compound	system	method	remark	result
p-OSG (SiCOH) with 2 CH3 per 3 Si (cell composition Si$_{27}$C$_{18}$O$_{45}$H$_{54}$)	reaction Si-O + NH3 → Si-NH2 + H-O of one molecule with one Si-O bond, scission of a representative 1.62 Å bond, with 3 O and 1 C around the attacked silicon and 2 Si subtending 152° at the leaving oxygen	transition-state theory on r²SCAN+rVV10	not checked against measurements; the glass is a bond-switching model; no tunnelling or back reaction	common logarithm of the preexponential factor A in s⁻¹ (T = 900 °C, zero-point contribution included) 10.7
amorphous In-Ga-Zn oxide (In:Ga:Zn = 1:3:2)	O atom (bonded to 2 Ga and 2 Zn; 3.81 Å from the defect) at interstitial H (charge -1; as a hydroxyl; nearest metals Ga at 2.4 Å, Zn at 2.5 Å, In at 3.1 Å, Ga at 3.4 Å and Zn at 3.7 Å)	r2SCAN	such values missed their lab check; a learned potential made the glass; it may ionize in a larger cell; metals trap two of the electrons, and in HSE06 such forms are almost never as stable as charge +1	NQCC C_Q for ¹⁷O 3.01 MHz; quadrupolar asymmetry 0.66
clean Co(0001)	surface Co atom (bonded to H and 9 Co; level with the adsorbate-free surface's top heavy atom; one of 3 alike) beside adsorbed atomic H, coverage 1.19 × 10¹⁴ cm⁻²	r²SCAN ΔSCF on r²SCAN+rVV10 geometries	about the mean of a spin-split line	Co 2p3/2 relative binding energy (substrate line set to zero) -0.08 eV; Co 2p3/2 initial-state shift vs. the substrate line -0.10 eV; core-hole screening contribution to the Co 2p3/2 BE shift relative to the substrate signal 0.02 eV
gas-phase reaction SiH3(NC4H8) → SiH2 + pyrrolidine	NC4H8: pyrrolidino	ωB97M-V//PBE0-D3(BJ)	not checked against measurements	one-step activation enthalpy at 298 K 276.1 kJ mol⁻¹; Gibbs free energy of activation at 298 K and 1 bar (one step) 276 kJ mol⁻¹; Gibbs free energy of activation at 500 K and 1 bar (one step) 275 kJ mol⁻¹; Gibbs free energy of activation at 700 K and 1 bar (one step) 274 kJ mol⁻¹